Computed values

Crystal  Symmetry  Functional  Result
GaAl2P3  No. 119  DFT-PBE  enthalpy of formation -0.6 eV atom⁻¹
ZrTa2Mn3Si6  No. 71  DFT-PBE  magnetic moment per atom 0.3 μB per atom